| Compound | Space group | System | Functional | Result |
|---|---|---|---|---|
| ordered Sn$_{0.2}$Si$_{0.8}$C | I-4, #82 | under 3 GPa pressure | DFT (PBEsol) | computed lowest direct bandgap 2.056 eV |
| Ag$_{3}$In$_{3}$SnSb (silver indium tin antimonide) | Pm, #6 | - | PET-OMAD-S (machine-learned potential) | frequency of the lowest Γ-point optical mode (negative values denote imaginary frequencies) 41.88 cm^-1 |
| CsRbIn2BrCl5 | Imm2 | - | PET-OMat-S+D3(BJ) (machine-learned potential) | formation energy per atom -1.67 eV/atom |
| Sr$_{2}$HfSnO$_{6}$ (strontium hafnium tin oxide) | I4/m, #87 | - | HSE06@PBE | computed bandgap energy 6.32 eV |
| TlAlPAs | P3m1, #156 | - | DFT (PBE) | frequency of the lowest Γ-point optical mode (negative values denote imaginary frequencies) 52.93 cm^-1 |
| NbWS$_{2}$Se$_{2}$ | P-6m2, #187 | under 0.5 GPa pressure | GFN1-xTB (tight binding) | N(E) within ~0.2 eV of E$_{F}$ 0.823 states/eV per atom |
| ordered Zr$_{0.5}$Ti$_{0.5}$O$_{2}$ | Cm, #8 | biaxial ε$_{∥}$ = -1.2%, (010) plane | DFT (PBEsol) | longest Ti bond length in the first coordination shell 2.135 Å; (010) out-of-plane strain 0.947 % |
| Sn2CGe | Pm | - | rev-vdW-DF2 | formation energy per atom 0.52 eV/atom |
| Nb$_{5}$C$_{6}$ (niobium carbide) | P6$_{3}$/mcm, #193 | - | r2SCAN meta-GGA | volume per atom 12.0 A^3/atom |
| WReSe2Te2 | P-6m2 | - | rev-vdW-DF2 | density ρ 9.334 g cm⁻³; average nearest-neighbor distance 2.631 Å; a-axis length 3.483 Å; c lattice constant 13.26 Å; Re-site bond length averaged over the 6 nearest neighbours 2.533 Å |
| Cd2Zn3S3Te2 | R3m | +1% biaxial strain in the (11-20) plane, other dimensions held | DFT (PBEsol) | computed bandgap energy 0.00 eV |
| CsCdI$_{2}$Br | Pmmm, #47 | - | PBE+SOC | volume per atom 40.6 A^3/atom |